Relaxed structures from a DFT study of interstitial O near the interface of orthorhombic Hf0.5Zr0.5O2(100) on amorphous Al2O3

They can include metastable forms and reference structures, such as a clean host or a free molecule. Learned potentials proposed many of the starting structures, and made any amorphous part.

A periodic cell (Al54Hf25O182Zr25), relaxed in r2SCAN:
286
Lattice="11.3069 0 0 0.0483 11.343 0 0 0 24.4208" pbc="T T T"
O 7.113 3.951 0.021
O 6.191 1.594 0.07
O 1.374 3.403 0.15
O 8.617 6.113 0.144
O 3.617 8.178 0.11
O 7.528 8.687 0.111
O 4.487 10.774 0.092
O 4.697 4.479 0.213
O 10.083 10.07 0.382
O 9.008 2.173 0.512
O 11.127 6.443 0.507
O 1.813 10.978 0.522
Zr 6.423 11.1 0.939
Zr 1.91 1.646 1.129
Zr 8.865 4.244 1.141
Zr 4.142 6.383 1.054
Zr 11.104 8.307 1.238
Hf 1.074 5.061 1.415
Hf 9.878 0.608 1.546
Hf 5.54 3.039 1.451
Hf 7.552 7.205 1.502
Hf 3.256 9.729 1.461
O 3.787 1.815 1.788
O 8.17 10.94 1.961
O 10.652 4.036 2.067
O 1.555 8.59 2.065
O 5.935 6.151 2.218
O 9.441 7.911 2.415
O 0.417 1.127 2.489
O 7.311 3.402 2.55
O 2.796 5.63 2.525
O 5.095 10.205 2.466
O 6.067 1.21 2.691
O 3.872 7.989 2.727
O 1.634 3.386 2.774
O 8.373 5.662 2.788
O 10.579 10.258 2.861
O 0.374 6.405 3.09
O 7.096 8.528 3.104
O 2.649 10.928 3.123
O 9.397 1.748 3.219
O 4.876 3.927 3.212
Zr 4.355 0.632 3.724
Zr 8.806 9.65 3.711
Zr 11.15 2.881 3.781
Zr 2.121 7.422 3.79
Zr 6.593 5.12 3.865
Hf 7.561 1.833 4.072
Hf 3.073 4.075 4.113
Hf 9.884 6.359 4.074
Hf 5.331 8.647 4.089
Hf 0.809 10.886 4.1
O 3.173 2.01 4.619
O 0.945 8.849 4.647
O 7.715 11.106 4.621
O 10.004 4.327 4.657
O 5.439 6.604 4.691
O 0.149 1.267 5.13
O 2.413 5.814 5.13
O 9.217 8.086 5.093
O 4.69 10.382 5.123
O 6.941 3.521 5.186
O 5.803 1.295 5.368
O 1.312 3.541 5.405
O 8.096 5.823 5.378
O 3.556 8.119 5.38
O 10.365 10.361 5.436
O 8.84 2.007 5.832
O 4.348 4.277 5.839
O 11.129 6.552 5.813
O 6.626 8.839 5.805
O 2.088 11.068 5.838
Zr 1.952 1.775 6.412
Zr 8.751 4.074 6.419
Zr 4.229 6.356 6.413
Zr 11.009 8.621 6.409
Zr 6.511 10.894 6.395
Hf 9.982 0.602 6.731
Hf 5.498 2.864 6.749
Hf 0.967 5.132 6.729
Hf 7.77 7.41 6.716
Hf 3.264 9.687 6.747
O 6.089 6.24 7.247
O 3.792 1.693 7.292
O 10.589 3.963 7.299
O 1.539 8.569 7.298
O 8.32 10.802 7.312
O 0.458 1.094 7.743
O 2.737 5.644 7.719
O 7.267 3.397 7.776
O 9.53 7.935 7.776
O 5.056 10.186 7.804
O 6.154 1.139 8.039
O 8.461 5.658 7.99
O 3.906 7.943 8
O 10.651 10.188 8.043
O 1.618 3.374 8.058
O 9.403 1.75 8.492
O 4.899 3.961 8.492
O 0.378 6.27 8.458
O 7.17 8.492 8.457
O 2.688 10.786 8.508
Zr 6.63 5.151 9.022
Zr 2.123 7.376 9.019
Zr 4.393 0.568 9.057
Zr 11.115 2.848 9.061
Zr 8.848 9.699 9.097
Hf 0.826 10.797 9.316
Hf 7.608 1.843 9.427
Hf 3.101 3.998 9.373
Hf 9.887 6.382 9.362
Hf 5.39 8.57 9.408
O 5.365 6.524 9.819
O 3.188 1.955 9.933
O 0.924 8.788 9.932
O 10.06 4.35 9.996
O 7.721 11.166 9.974
O 0.191 1.176 10.317
O 2.438 5.72 10.253
O 7.002 3.572 10.378
O 9.308 8.102 10.444
O 8.06 5.884 10.546
O 4.744 10.318 10.517
O 5.743 1.331 10.717
O 1.306 3.469 10.737
O 3.522 8.056 10.659
O 10.313 10.422 10.653
O 6.798 8.886 11.002
O 8.887 2.006 11.181
O 4.364 4.223 11.22
O 11.117 6.586 11.195
O 2.1 10.903 11.194
Zr 1.878 1.545 11.547
Zr 4.108 6.27 11.638
Zr 8.635 4.158 11.662
Zr 11.053 8.736 11.695
Zr 6.529 10.85 11.716
Hf 0.808 5.049 11.911
Hf 7.902 7.42 11.982
Hf 3.386 9.533 12.112
Hf 10.009 0.6 12.185
Hf 5.361 2.738 12.202
O 5.916 6.846 12.328
O 3.453 1.949 12.744
O 10.467 4.107 12.676
O 8.46 10.651 12.71
O 2.37 5.9 12.751
O 1.51 8.525 12.796
O 0.387 1.624 12.953
O 7.109 3.394 12.985
O 8.321 5.703 13.087
O 11.107 10.348 13.15
O 6.143 0.919 13.224
O 9.719 8.056 13.228
O 5.195 9.802 13.185
O 3.815 7.712 13.41
O 7.378 8.283 13.821
O 9.425 1.973 13.941
Al 5.62 7.827 13.872
O 2.856 10.458 13.891
Al 10.97 2.969 13.973
O 1.403 3.82 13.952
O 4.443 3.787 14.112
Al 2.119 7.152 14.057
Al 8.713 9.481 14.104
Al 2.939 2.856 14.185
Al 1.196 9.921 14.214
Al 7.92 2.744 14.387
O 0.359 6.325 14.483
Al 7.671 5.767 14.717
O 5.929 6.111 14.771
Al 6.424 0.346 14.857
Al 10.265 7.336 14.938
Al 4.204 9.985 14.995
Al 4.509 5.165 15.166
O 2.824 5.848 15.348
O 1.572 8.427 15.292
O 7.816 10.577 15.263
O 8.074 4.176 15.428
Al 1.036 4.912 15.417
O 6.987 1.84 15.526
O 2.45 2.011 15.539
O 5.23 8.543 15.471
O 10.034 9.065 15.493
O 10.804 3.9 15.607
O 8.819 6.658 15.738
O 0.768 10.982 15.656
O 5.084 11.324 15.816
Al 1.695 0.876 16.517
O 3.216 9.963 16.51
Al 11.033 9.984 16.646
Al 9.362 4.077 16.661
O 4.525 4.837 16.917
Al 2.216 8.636 16.947
Al 6.041 8.191 16.986
Al 8.23 10.324 16.959
Al 7.34 2.006 17.215
O 1.428 4.908 17.222
O 11.006 6.724 17.195
O 9.086 2.397 17.271
O 7.76 8.682 17.328
Al 3.045 5.627 17.449
O 6.564 6.506 17.433
O 9.826 10.941 17.482
Al 4.336 11.012 17.498
Al 8.389 6.933 17.639
O 0.502 1.415 17.742
O 7.328 0.315 17.772
O 3.088 7.36 17.765
O 2.796 0.628 17.889
Al 5.982 4.858 17.913
O 0.771 9.22 17.861
O 5.271 9.431 17.934
O 6.466 3.21 17.995
O 8.893 5.165 17.994
Al 10.14 1.267 18.145
O 10.149 7.47 18.149
Al 0.462 5.692 18.488
O 5.071 0.314 19.003
Al 1.648 1.091 19.19
O 3.117 5.358 19.311
Al 0.102 8.386 19.346
Al 6.893 0.105 19.481
O 1.168 6.973 19.458
O 10.853 4.715 19.641
Al 4.972 9.232 19.625
O 5.87 4.976 19.671
O 7.965 6.867 19.709
O 10.175 2.071 19.76
O 1.661 2.849 19.759
Al 3.054 7.241 19.767
O 3.196 9.201 19.841
Al 9.036 5.151 19.909
O 4.972 7.493 19.877
O 0.532 11.183 20.003
O 8.71 0.139 20.119
O 9.858 8.898 20.144
Al 3.047 3.882 20.249
O 4.445 2.847 20.3
O 8.142 3.697 20.301
Al 6.303 6.494 20.347
Al 4.453 1.094 20.446
O 6.788 1.637 20.376
Al 0.049 3.195 20.388
Al 6.277 3.39 20.417
O 6.398 10.008 20.352
O 2.769 0.557 20.527
Al 8.579 1.957 20.648
Al 10.227 10.612 20.669
Al 2.057 10.254 20.764
O 0.86 8.915 20.986
Al 8.909 7.706 21.145
O 9.348 5.99 21.514
O 3.035 7.167 21.803
O 2.508 4.291 21.938
O 5.011 0.305 21.968
O 7.749 8.728 22.041
O 0.183 2.767 22.101
O 6.444 6.275 22.078
Al 6.333 10.299 22.105
O 6.205 3.547 22.244
O 8.712 2.064 22.416
O 0.469 6.338 22.436
Al 0.275 8.098 22.418
O 2.788 10.1 22.426
O 10.307 10.552 22.417
O 5.298 8.898 22.557
Al 2.13 5.895 22.651
Al 3.595 8.552 22.805
Al 1.765 2.972 22.901
O 9.865 7.971 22.89
Al 3.648 0.146 23.108
Al 6.596 7.792 23.12
Al 7.231 2.502 23.341
Al 10.056 5.991 23.28
O 2.72 1.6 23.377
Al 10.166 2.461 23.427
Al 6.051 4.991 23.394
Al 8.852 9.586 23.413
O 7.438 10.876 23.39
O 10.027 4.221 23.762
O 0.819 8.923 23.836
Al 0.258 10.669 23.825
O 11.15 1.089 24.218
O 5.913 6.687 24.328
O 2.418 5.833 24.377

A periodic cell (Al54Hf25O182Zr25), relaxed in r2SCAN:
286
Lattice="11.3069 0 0 0.0483 11.343 0 0 0 24.4208" pbc="T T T"
O 6.208 1.597 0.088
O 7.116 3.972 0.052
O 3.623 8.194 0.102
O 7.513 8.717 0.116
O 4.495 10.778 0.089
O 1.404 3.421 0.164
O 4.697 4.487 0.213
O 8.626 6.134 0.155
O 10.082 10.1 0.373
O 8.964 2.179 0.464
O 11.134 6.465 0.511
O 1.82 10.999 0.517
Zr 6.428 11.098 0.942
Zr 4.145 6.394 1.047
Zr 1.915 1.659 1.139
Zr 8.87 4.266 1.147
Zr 11.1 8.338 1.225
Hf 1.079 5.077 1.414
Hf 9.873 0.629 1.542
Hf 5.545 3.045 1.454
Hf 7.547 7.223 1.501
Hf 3.254 9.738 1.458
O 3.793 1.822 1.795
O 8.175 10.954 1.96
O 10.659 4.03 2.057
O 1.552 8.597 2.057
O 5.934 6.165 2.222
O 9.446 7.927 2.41
O 0.416 1.138 2.491
O 2.802 5.639 2.519
O 5.093 10.212 2.464
O 7.315 3.41 2.559
O 6.069 1.215 2.697
O 3.869 7.999 2.724
O 1.636 3.396 2.778
O 8.375 5.676 2.787
O 10.581 10.274 2.846
O 0.378 6.397 3.097
O 7.098 8.541 3.105
O 2.647 10.937 3.119
O 9.393 1.765 3.207
O 4.879 3.935 3.213
Zr 4.356 0.638 3.724
Zr 8.813 9.66 3.71
Zr 11.153 2.891 3.782
Zr 2.119 7.427 3.786
Zr 6.595 5.127 3.864
Hf 7.558 1.841 4.074
Hf 3.076 4.082 4.111
Hf 9.885 6.368 4.074
Hf 5.33 8.651 4.087
Hf 0.808 10.894 4.095
O 3.173 2.015 4.62
O 0.941 8.855 4.638
O 7.714 11.113 4.619
O 10.001 4.335 4.652
O 5.439 6.61 4.692
O 0.147 1.273 5.128
O 2.413 5.819 5.125
O 9.216 8.092 5.088
O 4.689 10.386 5.12
O 6.937 3.527 5.189
O 5.801 1.298 5.367
O 1.311 3.545 5.404
O 8.095 5.829 5.378
O 3.554 8.123 5.377
O 10.362 10.366 5.422
O 8.842 2.013 5.826
O 4.345 4.28 5.84
O 11.127 6.557 5.811
O 6.622 8.842 5.805
O 2.086 11.071 5.836
Zr 1.952 1.78 6.41
Zr 8.748 4.079 6.417
Zr 4.226 6.358 6.411
Zr 11.009 8.625 6.403
Zr 6.507 10.896 6.393
Hf 9.981 0.606 6.723
Hf 5.496 2.866 6.748
Hf 0.963 5.135 6.726
Hf 7.764 7.413 6.715
Hf 3.26 9.687 6.745
O 6.083 6.24 7.248
O 3.787 1.698 7.298
O 10.586 3.964 7.295
O 1.541 8.564 7.289
O 8.321 10.802 7.302
O 0.457 1.095 7.739
O 2.732 5.645 7.713
O 7.266 3.395 7.773
O 9.526 7.938 7.763
O 5.051 10.186 7.802
O 6.15 1.137 8.033
O 8.453 5.66 7.99
O 3.904 7.94 8.003
O 10.659 10.188 8.026
O 1.615 3.372 8.053
O 9.4 1.741 8.487
O 4.895 3.963 8.489
O 0.374 6.272 8.453
O 7.164 8.493 8.458
O 2.687 10.789 8.505
Zr 6.623 5.146 9.021
Zr 2.125 7.367 9.017
Zr 4.392 0.566 9.056
Zr 11.112 2.844 9.06
Zr 8.852 9.697 9.079
Hf 0.827 10.806 9.305
Hf 7.604 1.836 9.423
Hf 3.098 3.988 9.372
Hf 9.885 6.374 9.36
Hf 5.385 8.565 9.41
O 5.367 6.523 9.828
O 3.191 1.949 9.949
O 0.933 8.793 9.918
O 10.049 4.344 9.983
O 7.705 11.149 9.965
O 2.436 5.71 10.245
O 0.196 1.172 10.315
O 6.987 3.564 10.371
O 9.291 8.097 10.42
O 4.734 10.313 10.52
O 8.052 5.872 10.552
O 10.303 10.416 10.623
O 5.733 1.326 10.713
O 1.298 3.457 10.723
O 3.518 8.048 10.672
O 6.767 8.867 11.019
O 8.873 1.993 11.165
O 4.351 4.213 11.218
O 11.11 6.584 11.187
O 2.108 10.902 11.208
Zr 1.882 1.542 11.564
Zr 4.103 6.26 11.647
Zr 11.054 8.727 11.649
Zr 8.617 4.151 11.661
Zr 6.516 10.844 11.707
Hf 0.803 5.026 11.907
Hf 7.877 7.401 11.974
Hf 3.388 9.521 12.127
Hf 9.997 0.584 12.167
Hf 5.351 2.735 12.208
O 5.908 6.809 12.36
O 10.427 4.087 12.648
O 2.362 5.919 12.731
O 8.441 10.64 12.699
O 3.429 1.986 12.803
O 1.497 8.51 12.806
O 0.366 1.585 12.935
O 7.102 3.388 12.984
O 8.324 5.697 13.116
O 9.682 8.037 13.135
O 11.091 10.319 13.117
O 6.127 0.917 13.209
O 5.187 9.808 13.207
O 3.818 7.703 13.441
O 1.347 3.858 13.765
O 7.379 8.256 13.834
O 9.415 1.934 13.906
Al 10.958 2.942 13.929
Al 5.628 7.784 13.911
O 2.84 10.444 13.91
O 4.471 3.838 14.094
Al 2.11 7.118 14.079
Al 8.69 9.475 14.082
Al 2.909 3.022 14.163
Al 1.178 9.867 14.184
Al 7.925 2.713 14.369
O 0.352 6.291 14.5
Al 10.217 7.288 14.736
Al 6.407 0.324 14.835
Al 7.707 5.714 14.769
O 5.964 6.09 14.824
Al 4.199 9.957 15.005
Al 4.51 5.175 15.219
O 2.01 1.954 15.334
O 1.596 8.406 15.305
O 7.783 10.54 15.252
O 8.137 4.113 15.438
O 2.807 5.831 15.352
O 10.042 8.995 15.39
O 6.987 1.812 15.5
Al 1.073 4.815 15.451
O 5.242 8.525 15.505
O 10.851 3.787 15.593
O 0.725 10.919 15.626
O 8.935 6.587 15.742
O 5 0 15.79
O 2.394 3.277 15.969
O 3.199 10 16.541
Al 1.575 0.759 16.569
Al 10.978 9.9 16.591
Al 9.424 3.942 16.682
O 4.473 4.92 16.973
Al 6.106 8.141 17.009
Al 2.22 8.649 16.957
Al 8.189 10.296 16.952
Al 7.337 1.997 17.189
O 1.171 5.308 17.24
O 9.085 2.294 17.327
O 7.843 8.623 17.32
O 6.667 6.456 17.444
O 9.795 10.855 17.434
Al 2.938 5.685 17.482
Al 4.351 11.039 17.488
O 7.274 0.294 17.727
Al 8.571 6.882 17.656
O 2.816 0.753 17.816
O 0.429 1.319 17.783
O 3.128 7.411 17.776
O 0.735 9.197 17.826
O 6.453 3.222 17.922
Al 5.954 4.864 17.928
O 5.343 9.449 17.914
O 9.041 5.079 17.988
Al 10.059 1.124 18.31
O 10.329 7.199 18.261
Al 0.217 5.9 18.596
O 5.058 0.318 19.012
Al 1.647 1.141 19.179
O 3.127 5.384 19.309
Al 0.047 8.37 19.315
Al 6.895 0.137 19.442
O 1.226 7.043 19.491
Al 5.016 9.258 19.608
O 1.688 2.89 19.733
O 5.857 4.958 19.69
O 7.996 6.822 19.723
O 10.226 2.182 19.793
O 10.874 4.798 19.807
Al 3.071 7.273 19.761
O 3.234 9.239 19.84
O 8.859 0.238 19.896
O 5.014 7.518 19.864
Al 9.058 5.168 19.964
O 0.54 11.221 19.992
O 9.827 8.936 20.147
Al 3.074 3.915 20.24
O 4.462 2.853 20.331
O 8.123 3.739 20.315
Al 6.317 6.481 20.343
O 6.455 10.046 20.343
O 6.846 1.641 20.36
Al 0.107 3.261 20.426
O 2.765 0.577 20.492
Al 4.441 1.103 20.451
Al 6.287 3.394 20.476
Al 8.627 2.031 20.625
Al 2.062 10.273 20.747
Al 10.272 10.616 20.666
O 0.822 8.979 20.979
Al 8.911 7.72 21.149
O 9.318 6.016 21.583
O 3.042 7.202 21.798
O 2.535 4.323 21.934
O 5.009 0.313 21.958
O 7.743 8.726 22.043
O 0.241 2.791 22.128
O 6.416 6.271 22.081
Al 6.335 10.317 22.099
O 6.25 3.52 22.288
O 8.76 2.076 22.39
O 0.473 6.372 22.438
Al 0.281 8.13 22.411
O 2.789 10.129 22.415
O 10.284 10.609 22.412
O 5.3 8.918 22.543
Al 2.136 5.928 22.639
Al 3.597 8.581 22.799
Al 1.818 3.008 22.92
O 9.875 8.018 22.903
Al 3.657 0.16 23.114
Al 6.587 7.798 23.114
Al 10.064 6.017 23.298
O 2.751 1.623 23.384
Al 7.32 2.492 23.408
Al 10.202 2.485 23.413
Al 6.058 4.984 23.401
Al 8.849 9.606 23.409
O 7.446 10.899 23.372
O 10.041 4.237 23.774
O 0.824 8.96 23.827
Al 0.256 10.701 23.819
O 11.156 1.12 24.234
O 5.925 6.699 24.336
O 2.42 5.852 24.369

A periodic cell (Al54Hf25O182Zr25, charge -1, net moment 1 μB), relaxed in r2SCAN:
286
Lattice="11.3069 0 0 0.0483 11.343 0 0 0 24.4208" pbc="T T T"
O 7.11 3.947 0.001
O 6.187 1.592 0.068
O 1.374 3.401 0.146
O 3.612 8.18 0.112
O 7.509 8.702 0.131
O 4.482 10.781 0.094
O 4.692 4.478 0.217
O 8.612 6.116 0.155
O 10.078 10.077 0.392
O 9.016 2.173 0.527
O 11.122 6.445 0.519
O 1.811 10.979 0.528
Zr 6.428 11.091 0.928
Zr 4.135 6.385 1.05
Zr 1.907 1.647 1.124
Zr 8.861 4.241 1.137
Zr 11.101 8.315 1.233
Hf 5.54 3.036 1.449
Hf 1.073 5.061 1.41
Hf 7.544 7.206 1.506
Hf 3.255 9.73 1.458
Hf 9.882 0.61 1.552
O 3.786 1.818 1.788
O 8.169 10.947 1.966
O 10.649 4.039 2.069
O 1.554 8.589 2.063
O 5.929 6.149 2.224
O 9.442 7.913 2.418
O 0.422 1.129 2.497
O 7.31 3.402 2.544
O 2.797 5.631 2.522
O 5.097 10.204 2.464
O 6.067 1.212 2.691
O 3.873 7.991 2.727
O 1.635 3.39 2.772
O 8.372 5.662 2.792
O 10.582 10.26 2.865
O 0.379 6.401 3.096
O 7.099 8.529 3.109
O 2.653 10.927 3.125
O 9.401 1.751 3.227
O 4.879 3.925 3.212
Zr 4.357 0.636 3.72
Zr 8.808 9.652 3.711
Zr 11.153 2.887 3.78
Zr 2.121 7.426 3.788
Zr 6.594 5.122 3.866
Hf 7.562 1.835 4.07
Hf 3.076 4.08 4.109
Hf 9.886 6.364 4.071
Hf 5.332 8.654 4.087
Hf 0.812 10.894 4.101
O 3.176 2.014 4.615
O 0.95 8.856 4.643
O 7.718 11.111 4.621
O 10.009 4.332 4.657
O 5.447 6.612 4.689
O 0.154 1.276 5.133
O 2.421 5.819 5.124
O 9.223 8.091 5.091
O 4.695 10.389 5.122
O 6.948 3.523 5.183
O 5.809 1.3 5.368
O 1.32 3.547 5.405
O 8.103 5.827 5.378
O 3.563 8.126 5.376
O 10.372 10.368 5.436
O 8.845 2.012 5.832
O 4.357 4.283 5.832
O 11.136 6.559 5.808
O 6.631 8.846 5.803
O 2.094 11.076 5.837
Zr 1.961 1.784 6.413
Zr 8.759 4.079 6.419
Zr 4.24 6.363 6.41
Zr 11.019 8.628 6.41
Zr 6.519 10.902 6.397
Hf 9.992 0.612 6.732
Hf 5.506 2.872 6.749
Hf 0.975 5.142 6.726
Hf 7.779 7.418 6.714
Hf 3.273 9.695 6.745
O 6.1 6.242 7.241
O 3.8 1.704 7.289
O 10.597 3.974 7.296
O 1.554 8.572 7.284
O 8.331 10.813 7.308
O 0.471 1.104 7.741
O 2.747 5.655 7.706
O 7.276 3.404 7.772
O 9.54 7.942 7.765
O 5.065 10.198 7.803
O 6.16 1.149 8.039
O 8.469 5.667 7.99
O 3.924 7.951 7.993
O 10.666 10.199 8.038
O 1.625 3.389 8.061
O 7.181 8.506 8.446
O 9.416 1.759 8.489
O 4.907 3.972 8.485
O 0.392 6.28 8.451
O 2.7 10.796 8.503
Zr 6.643 5.156 9.023
Zr 2.145 7.382 9.014
Zr 4.4 0.583 9.063
Zr 11.127 2.863 9.069
Zr 8.861 9.707 9.094
Hf 0.841 10.822 9.312
Hf 7.622 1.85 9.428
Hf 3.112 4.007 9.379
Hf 9.906 6.379 9.362
Hf 5.405 8.587 9.406
O 5.395 6.545 9.809
O 3.185 1.964 9.925
O 0.948 8.805 9.909
O 10.053 4.349 9.986
O 7.729 11.173 9.969
O 2.476 5.739 10.236
O 0.21 1.197 10.31
O 7.018 3.58 10.373
O 9.33 8.104 10.418
O 4.762 10.333 10.513
O 8.075 5.888 10.551
O 3.547 8.072 10.648
O 10.323 10.435 10.637
O 5.751 1.348 10.719
O 1.316 3.498 10.759
O 6.82 8.898 10.995
O 8.891 2.004 11.175
O 4.398 4.24 11.201
O 11.14 6.581 11.186
O 2.118 10.921 11.198
Zr 1.884 1.564 11.567
Zr 4.132 6.283 11.629
Zr 8.641 4.162 11.674
Zr 11.089 8.746 11.659
Zr 6.534 10.865 11.721
Hf 0.813 5.056 11.977
Hf 7.915 7.425 11.967
Hf 3.41 9.537 12.119
Hf 10.006 0.599 12.189
Hf 5.369 2.76 12.208
O 5.944 6.848 12.321
O 3.476 2.001 12.714
O 10.461 4.08 12.672
O 2.423 5.891 12.732
O 8.462 10.654 12.713
O 1.532 8.514 12.77
O 0.374 1.606 12.947
O 7.124 3.404 12.988
O 8.358 5.718 13.105
O 9.716 8.068 13.141
O 11.128 10.338 13.121
O 6.152 0.932 13.229
O 5.229 9.814 13.178
O 3.846 7.729 13.398
O 7.415 8.263 13.834
O 9.414 1.949 13.932
O 1.408 3.797 13.928
Al 5.656 7.802 13.882
O 2.875 10.412 13.903
Al 10.971 2.95 13.974
O 4.451 3.818 14.135
Al 2.137 7.13 14.051
Al 8.711 9.493 14.105
Al 2.956 2.876 14.2
Al 1.202 9.905 14.21
Al 7.914 2.729 14.395
O 0.364 6.275 14.357
Al 10.277 7.319 14.739
Al 7.725 5.765 14.755
O 5.979 6.11 14.763
Al 6.404 0.337 14.863
Al 4.213 9.936 15.018
Al 4.513 5.218 15.187
O 2.535 1.741 15.346
O 2.845 5.935 15.305
O 1.526 8.398 15.275
O 7.81 10.574 15.269
O 8.082 4.156 15.438
O 10.05 9.03 15.414
O 6.964 1.835 15.533
Al 1.049 4.867 15.476
O 5.289 8.524 15.477
O 10.798 3.848 15.582
O 0.757 10.953 15.645
O 8.99 6.593 15.741
O 5.081 11.284 15.829
Al 1.683 0.865 16.49
O 3.224 9.873 16.526
Al 11.018 9.942 16.607
O 2.083 3.915 16.742
Al 9.387 4.03 16.656
O 4.54 4.963 16.924
Al 2.195 8.552 16.941
Al 6.125 8.147 16.989
Al 8.217 10.326 16.97
O 0.93 5.7 17.125
Al 7.32 2.011 17.223
O 9.073 2.357 17.257
O 7.858 8.654 17.322
Al 2.86 5.511 17.387
O 6.699 6.477 17.416
O 9.825 10.913 17.459
Al 4.321 10.96 17.495
O 0.49 1.403 17.711
Al 8.557 6.912 17.684
O 7.318 0.313 17.781
O 3.075 7.298 17.768
O 0.718 9.146 17.823
O 2.78 0.594 17.862
Al 5.969 4.887 17.906
O 5.335 9.396 17.927
O 6.454 3.225 18.005
O 8.979 5.101 18.005
Al 10.136 1.24 18.138
O 10.246 7.221 18.377
Al 0.146 5.935 18.651
O 5.05 0.273 19.002
Al 1.634 1.077 19.162
O 3.021 5.306 19.264
Al 11.334 8.39 19.352
Al 6.877 0.087 19.486
O 1.172 7.033 19.562
Al 4.963 9.208 19.608
O 10.143 2.076 19.743
O 5.826 4.974 19.669
O 7.939 6.831 19.749
Al 3.026 7.199 19.679
O 1.624 2.806 19.768
O 10.825 4.725 19.778
O 3.187 9.2 19.815
O 4.949 7.473 19.872
Al 9.01 5.146 19.964
O 0.506 11.194 19.969
O 8.69 0.146 20.131
Al 2.999 3.859 20.215
O 9.809 8.948 20.185
O 4.41 2.829 20.282
O 8.098 3.697 20.319
Al 4.434 1.077 20.433
O 6.757 1.629 20.366
Al 0.029 3.175 20.397
Al 6.234 3.382 20.389
Al 6.273 6.478 20.36
O 6.386 9.987 20.356
O 2.753 0.541 20.511
Al 8.552 1.958 20.641
Al 2.051 10.243 20.747
Al 10.222 10.631 20.689
O 0.806 8.978 21.012
Al 8.886 7.714 21.142
O 9.304 6.005 21.57
O 3.029 7.159 21.82
O 2.48 4.277 21.924
O 5.002 0.301 21.963
O 0.162 2.733 22.112
O 6.402 6.271 22.092
O 7.733 8.722 22.062
Al 6.321 10.288 22.103
O 6.157 3.542 22.232
O 8.687 2.07 22.417
Al 0.27 8.105 22.422
O 2.787 10.094 22.418
O 10.286 10.597 22.44
O 0.453 6.345 22.454
Al 2.117 5.888 22.636
O 5.287 8.897 22.573
Al 3.582 8.541 22.798
Al 1.75 2.961 22.892
O 9.863 7.995 22.918
Al 3.64 0.139 23.101
Al 6.581 7.79 23.13
Al 7.19 2.505 23.31
Al 10.047 6 23.291
O 2.711 1.593 23.375
Al 10.149 2.456 23.431
Al 6.03 4.986 23.389
Al 8.849 9.591 23.416
O 7.426 10.876 23.389
O 10.024 4.221 23.768
O 0.816 8.933 23.843
Al 0.25 10.677 23.826
O 11.152 1.095 24.236
O 5.915 6.687 24.345
O 2.412 5.828 24.372
